monoclinic IrCu5 (space group C2/m, no. 12), (100) facet, 6.3 Å thick film
functional: GGA-PBEsol
work function: 5.2 eV